Computed values

- orthorhombic NiSi [Pnma], potassium atom occupying a nickel lattice site (K_Ni), chemical potentials bounded by the elemental phases or spontaneous vacancy formation, competing compounds not considered: RPBE on r2SCAN geometries (remark: not checked against measurements) dissolution energy of K from bulk K (Ni-rich) 7.03 eV, dissolution energy of K from bulk K (Si-rich) 6.11 eV
- hexagonal NTa [P-62m], vanadium atom occupying a tantalum lattice site, most favorable crystallographically distinct site: optB86b-vdW on r2SCAN geometries (remark: not checked against measurements; may not be converged with the cell's size) V impurity formation energy, referenced to bulk V and bulk Ta 0.41 eV
- tetragonal Al3Nb [I4/mmm], antimony atom occupying an aluminum lattice site (Sb_Al), most stable of the symmetry-inequivalent sites, chemical-potential limits from the pure elements or the onset of spontaneous vacancies, other compounds neglected: optB86b-vdW on r2SCAN geometries (remark: not checked against measurements) dissolution energy of Sb from bulk Sb (Nb-rich) 0.63 eV, dissolution energy of Sb from bulk Sb (Al-rich) 1.19 eV
- an extra Au atom in amorphous Ir45Ta55, relaxed from the largest voids, mean over sites: RPBE on r2SCAN geometries (remark: not checked against measurements; a learned potential made the glass) incorporation energy with respect to bulk Au 0.68 eV, solution energy at the easiest hop's saddle against bulk Au 2.32 eV
- an extra W atom in phosphosilicate glass with one P to eight Si, charge +3, Fermi level at mid-gap, mean over cells' lowest sites: r²SCAN (remark: not checked against measurements; the glass is a bond-switching model) incorporation energy with respect to bulk W 8.07 eV, dissolution energy with respect to a free W atom 0.14 eV
- RuAl [Pm-3m], La on Ru's site, rich limits set by the pure elements or spontaneous vacancies, ignoring other compounds: PBEsol on r2SCAN geometries (remark: not checked against measurements) dissolution energy of La from bulk La (Ru-rich) 2.88 eV, dissolution energy of La from bulk La (Al-rich) 1.63 eV
- Ni2Al3 [P-3m1], Zr on Al's site, the lowest of the inequivalent sites, rich limits set by the pure elements or spontaneous vacancies, ignoring other compounds: PBEsol on r2SCAN geometries (remark: not checked against measurements) dissolution energy of Zr from bulk Zr (Ni-rich) 0.10 eV, dissolution energy of Zr from bulk Zr (Al-rich) 1.14 eV
- RhSi [Pnma], Ag on Si's site, rich limits set by the pure elements or spontaneous vacancies, ignoring other compounds: PBEsol on r2SCAN geometries (remark: not checked against measurements) dissolution energy of Ag from bulk Ag (Rh-rich) 1.71 eV, dissolution energy of Ag from bulk Ag (Si-rich) 3.48 eV
- Ti2CN [I41/amd], Y on Ti's site, an ordered alloy: optB86b-vdW on r2SCAN geometries (remark: not checked against measurements) Y impurity formation energy, referenced to bulk Y and bulk Ti 2.26 eV
- tetragonal N2TaTi [I41/amd], gallium interstitial (Ga_i), chemically ordered alloy: r²SCAN (remark: not checked against measurements; it pushes an atom of N off its site) heat of solution of Ga from bulk gallium 9.03 eV
- hexagonal Re [P63/mmc], F–vacancy complex, vacancy creation plus F insertion beside 3 Re, HF dissociating to supply F and give off H2: RPBE on rescaled r2SCAN geometries (remark: not checked against measurements) solution energy without ZPE correction 4.70 eV, ZPE-corrected solution energy (ZPE from r2SCAN) 4.65 eV
- cubic CV [Fm-3m], one O atom captured by the V monovacancy, 5 V adjacent to O, host C shifted off the ideal sites, including the cost of creating the vacancy, O supplied by H2O with H2 evolution, pure V as reference for the removed atom: RPBE on rescaled r2SCAN geometries (remark: not checked against measurements; run without spin, though r2SCAN would give the crystal moments) solution energy without ZPE correction 3.39 eV, ZPE-corrected solution energy (ZPE from r2SCAN) 3.17 eV